According to r2SCAN meta-GGA, Fe2Co3Ni2 [C2/m] has a separation of the closest pair of atoms of 2.387 Å.